Compound, Space group, Case, Method, Remark, Result, experiment
elpasolite Cs2NaBiF6, -, -, r²SCAN, -, theoretical density 5.29 g/cc; ΔE vs. competing phases -18 meV/atom; cohesion energy 3.86 eV per atom, -
LiCa2N, #164, -, r²SCAN, -, bulk modulus 26 GPa, -
Cu3AlS4, P-43m, -, r2SCAN+rVV10, -, magnetization M 0.0 μB/atom, -
Ca4In2N, #141, -, r2SCAN+rVV10, -, theoretical density 3.90 g/cc; ΔE vs. competing phases -37 meV/atom; cohesion energy 3.52 eV per atom; total density of states (TDOS) at EF 0.28 per eV per atom, Ca4In2N (tetragonal): density = 3.82 g/cm³ (X-ray density from lattice parameters)
CaZnAl, Pnma, -, r²SCAN, -, "flat-surface solar absorptance 39 %; quasi-static Q_LSPR (−ε1/ε2) at 300 nm 0.87; spectral reflectance at 300 nm 58 %; T_vis (daylight, 10 nm thick film) 20 %; 300 nm reflectivity contrast between light polarizations 3 points", -
K2Mg2BiSb2, #129, -, "r2SCAN, from the optical spectrum", -, intraband plasma energy ħω_p 4.02 eV, -
TlBiS2, R-3m, -, r²SCAN, -, largest effective mass of either carrier type along any direction 0.41 m_0, -
Sc2Hf3Ti7N12, #65, -, r²SCAN, -, theoretical density 7.53 g/cc; ΔE vs. competing phases 47 meV/atom; cohesion energy 6.84 eV per atom; total density of states (TDOS) at EF 0.35 per eV per atom, -
AgNO3, P-421m, -, r2SCAN+rVV10, -, ΔEf -0.3 eV per atom, "AgNO3 (Pbca): formation enthalpy = -124.4 kJ/mol, or -0.2579 eV/atom (298 K)"
Pt2ScTe4I, #156, -, r2SCAN+rVV10, -, flat-surface solar absorptance 54 %; quasi-static Q_LSPR (−ε1/ε2) at 633 nm 0.00; spectral reflectance at 633 nm 47 %; 633 nm reflectivity contrast between light polarizations 4 points, -
Na2TiO3, Imm2, -, HSE, -, magnetization M 0.0 μB/atom, -
LiF, #136, -, r2SCAN+rVV10, -, calculated energy band gap 8.4 eV, LiF (Fm-3m): band gap = 14.0 eV
WO2I2, #44, -, r2SCAN+D4, -, theoretical density 6.29 g/cc; ΔE vs. competing phases -28 meV/atom, WO2I2 (phase not stated): density = 6.39 g/cm³
CaPb2I6, #162, -, r2SCAN+rVV10, -, volume per atom 42 A^3/atom, -
ZrSn2SeS5, P3m1, -, r2SCAN+rVV10, -, magnetization M 0.0 μB/atom, -
Sc(CO3)F, #51, -, HSE, without LO-TO splitting, highest phonon wavenumber at q = 0 (without LO–TO splitting) 1655 cm-1, -
rock-salt NbC, #225, -, GGA-PBEsol, -, logarithmically averaged phonon energy ħω_log 28.8 meV; clean-limit London penetration depth 35 nm; superconducting coherence length in the clean limit 54 nm; Fermi-surface variation of the superconducting energy gap Δ 28 %; λep⟨(ħω)²⟩ 1312 meV², -
MgBeSi2C3, #194, "gap: HSE06, wavelength: 589, thickness: 500", "an independent-particle absorption spectrum (r2SCAN, shifted to HSE06's gap)", -, calculated absorption onset offset E_onset − Eg 1.40 eV; refractive index at 589 nm 2.73; birefringence Δn at 589 nm 0.416, -
Li3Cu2In5O10, #166, -, DD-r2SCANH with spin-orbit coupling, -, calculated energy band gap 2.6 eV, -
CsHS, #87, -, r2SCAN+rVV10, -, volume per atom 25 A^3/atom, -
Mo2BTeSe4, #164, -, HSE, -, calculated minimum direct energy gap 1.59 eV, -
KSbO2, #15, -, r²SCAN, -, volume per atom 19 A^3/atom, -
Na5As2H, #109, -, "r2SCAN with independent particles and r2SCAN's gap, where absorption reaches 1 per μm", -, photon energy at α = 1 × 10⁴ cm⁻¹ 1.07 eV, -
PbPoF6, #225, -, r2SCAN+rVV10, -, magnetization M 0.0 μB/atom, -